Computed values

When an oxygen–hafnium divacancy in monoclinic HfO₂ (P2₁/c) (on the O site with 3 Hf neighbours at a mean 2.08 Å, net spin 2 μB at charge +2 and 1 μB at charge +1) is calculated with HSE06 (remark: from an extrapolated curve; such values missed their lab check), the lattice relaxation energy in charge state +2, starting from the relaxed structure of charge state +1 is 1.17 eV and the mean number of phonons emitted (Huang–Rhys factor) on relaxing in charge state +2 from the charge +1 geometry is 35.

We ran HISS on Al on Si's site next to C on Si's site in alpha-quartz SiO2 (P3221) (net spin 2 μB at charge +1 and 1 μB at charge 0) (remark: such values missed their lab check) and found that its lattice relaxation energy in charge state +1, starting from the relaxed structure of charge state 0 is 1.24 eV, its mean number of phonons emitted (Huang–Rhys factor) on relaxing in charge state +1 from the charge 0 geometry is 24, its effective phonon energy at charge +1, +1/0 configuration coordinate is 42 meV, its lattice relaxation energy in charge state 0, starting from the relaxed structure of charge state +1 is 1.79 eV, its mean number of phonons emitted (Huang–Rhys factor) on relaxing in charge state 0 from the charge +1 geometry is 30 and its effective phonon energy at charge 0, +1/0 configuration coordinate is 53 meV.

We ran HISS on a complex of a Ga vacancy and Ge on the Ga site in wurtzite GaN (net spin 2 μB at charge 0 and 1 μB at charge -1) (remark: such values missed their lab check) and found that its lattice relaxation energy in charge state 0, starting from the relaxed structure of charge state -1 is 0.70 eV, its mean number of phonons emitted (Huang–Rhys factor) on relaxing in charge state 0 from the charge -1 geometry is 16, its effective phonon energy at charge 0, 0/-1 configuration coordinate is 39 meV, its lattice relaxation energy in charge state -1, starting from the relaxed structure of charge state 0 is 0.74 eV, its mean number of phonons emitted (Huang–Rhys factor) on relaxing in charge state -1 from the charge 0 geometry is 16 and its effective phonon energy at charge -1, 0/-1 configuration coordinate is 42 meV.

We ran DD-r²SCAN on Te on the O site in alpha-Al₂O₃ (net spin 1 μB at charge +3 and 0 μB at charge +2, in a metastable form at charge +3) (remark: one charge is never the lowest (negative U); such values missed their lab check) and found that its lattice relaxation energy in charge state +3, starting from the relaxed structure of charge state +2 is 1.35 eV, its mean number of phonons emitted (Huang–Rhys factor) on relaxing in charge state +3 from the charge +2 geometry is 29, its effective phonon energy at charge +3, +3/+2 configuration coordinate is 38 meV, its lattice relaxation energy in charge state +2, starting from the relaxed structure of charge state +3 is 1.53 eV, its mean number of phonons emitted (Huang–Rhys factor) on relaxing in charge state +2 from the charge +3 geometry is 32 and its effective phonon energy at charge +2, +3/+2 configuration coordinate is 40 meV.

When a complex of a Zn vacancy and In on the Zn site in wurtzite ZnO (P6₃mc) (net spin 2 μB at charge +1 and 1 μB at charge 0) is calculated with r2SCAN (remark: one charge would lose its carrier to a band; depends on the cell's size; such values missed their lab check), the lattice relaxation energy in charge state +1, starting from the relaxed structure of charge state 0 is 0.23 eV, the mean number of phonons emitted (Huang–Rhys factor) on relaxing in charge state +1 from the charge 0 geometry is 4.8, the effective phonon energy at charge +1, +1/0 configuration coordinate is 11 meV, the lattice relaxation energy in charge state 0, starting from the relaxed structure of charge state +1 is 0.23 eV, the mean number of phonons emitted (Huang–Rhys factor) on relaxing in charge state 0 from the charge +1 geometry is 5.0 and the effective phonon energy at charge 0, +1/0 configuration coordinate is 12 meV.

We ran HISS on a complex of an O substitutional and a Be substitutional in diamond (C) (net spin 1 μB at charge -1 and 0 μB at charge -2) (remark: such values missed their lab check) and found that its lattice relaxation energy in charge state -1, starting from the relaxed structure of charge state -2 is 0.29 eV, its mean number of phonons emitted (Huang–Rhys factor) on relaxing in charge state -1 from the charge -2 geometry is 3.8, its effective phonon energy at charge -1, -1/-2 configuration coordinate is 77 meV, its lattice relaxation energy in charge state -2, starting from the relaxed structure of charge state -1 is 0.26 eV, its mean number of phonons emitted (Huang–Rhys factor) on relaxing in charge state -2 from the charge -1 geometry is 3.7 and its effective phonon energy at charge -2, -1/-2 configuration coordinate is 72 meV.

When Pt on Si's site next to interstitial F in diamond cubic Si (Fd-3m) (net spin 1 μB at charge 0 and 0 μB at charge -1, in a metastable form at charge 0) is calculated with DD-r²SCAN (remark: such values missed their lab check), the lattice relaxation energy in charge state 0, starting from the relaxed structure of charge state -1 is 0.12 eV, the mean number of phonons emitted (Huang–Rhys factor) on relaxing in charge state 0 from the charge -1 geometry is 6.8, the effective phonon energy at charge 0, 0/-1 configuration coordinate is 17 meV, the lattice relaxation energy in charge state -1, starting from the relaxed structure of charge state 0 is 0.13 eV, the mean number of phonons emitted (Huang–Rhys factor) on relaxing in charge state -1 from the charge 0 geometry is 7.4 and the effective phonon energy at charge -1, 0/-1 configuration coordinate is 18 meV.

When a complex of a H interstitial and P on the C site in 4H-SiC (on the quasi-cubic site of C, net spin 1 μB at charge +1 and 0 μB at charge 0, in a metastable form at charge +1) is calculated with HISS (remark: one charge is never the lowest (negative U); such values missed their lab check), the lattice relaxation energy in charge state +1, starting from the relaxed structure of charge state 0 is 0.57 eV, the mean number of phonons emitted (Huang–Rhys factor) on relaxing in charge state +1 from the charge 0 geometry is 8.3, the effective phonon energy at charge +1, +1/0 configuration coordinate is 64 meV, the lattice relaxation energy in charge state 0, starting from the relaxed structure of charge state +1 is 0.89 eV, the mean number of phonons emitted (Huang–Rhys factor) on relaxing in charge state 0 from the charge +1 geometry is 10 and the effective phonon energy at charge 0, +1/0 configuration coordinate is 85 meV.

When Mg on the Zr site in monoclinic ZrO₂ (P2₁/c) (net spin 2 μB at charge +2 and 1 μB at charge +1) is calculated with DD-r²SCAN (remark: the same atoms are lower as another defect; from an extrapolated curve; such values missed their lab check), the lattice relaxation energy in charge state +2, starting from the relaxed structure of charge state +1 is 1.18 eV and the mean number of phonons emitted (Huang–Rhys factor) on relaxing in charge state +2 from the charge +1 geometry is 30.

When a complex of a N vacancy and Ga on the Al site in 2H-AlN (net spin 1 μB at charge 0 and 0 μB at charge -1, in a metastable form at charge 0) is calculated with r2SCAN (remark: a lower electronic state was found; such values missed their lab check), the lattice relaxation energy in charge state 0, starting from the relaxed structure of charge state -1 is 0.78 eV, the mean number of phonons emitted (Huang–Rhys factor) on relaxing in charge state 0 from the charge -1 geometry is 15, the effective phonon energy at charge 0, 0/-1 configuration coordinate is 45 meV, the lattice relaxation energy in charge state -1, starting from the relaxed structure of charge state 0 is 0.76 eV, the mean number of phonons emitted (Huang–Rhys factor) on relaxing in charge state -1 from the charge 0 geometry is 14 and the effective phonon energy at charge -1, 0/-1 configuration coordinate is 46 meV.

When N on Ge's site next to interstitial O in diamond-cubic Ge (Fd-3m) (net spin 0 μB at charge +1 and 1 μB at charge 0) is calculated with DD-r²SCAN (remark: such values missed their lab check), the lattice relaxation energy in charge state +1, starting from the relaxed structure of charge state 0 is 0.34 eV, the mean number of phonons emitted (Huang–Rhys factor) on relaxing in charge state +1 from the charge 0 geometry is 18, the effective phonon energy at charge +1, +1/0 configuration coordinate is 19 meV, the lattice relaxation energy in charge state 0, starting from the relaxed structure of charge state +1 is 0.20 eV, the mean number of phonons emitted (Huang–Rhys factor) on relaxing in charge state 0 from the charge +1 geometry is 18 and the effective phonon energy at charge 0, +1/0 configuration coordinate is 11 meV.

We ran DD-r²SCAN on a complex of Li on the Zn site and F on the O site in monoclinic ZnGaInO₄ (P2/m) (with its cations ordered, on the O site with 3 In + 1 Zn neighbours at a mean 2.12 Å, net spin 1 μB at charge +1 and 0 μB at charge 0, in a metastable form at charge +1) (remark: from an extrapolated curve; such values missed their lab check) and found that its lattice relaxation energy in charge state +1, starting from the relaxed structure of charge state 0 is 1.04 eV and its mean number of phonons emitted (Huang–Rhys factor) on relaxing in charge state +1 from the charge 0 geometry is 30.